When Zn_Li in lithium gold phosphide Li2AuP (P63/mmc) (1 in 16) is calculated with GGA-PBE, the energy of substitution is 1.85 eV.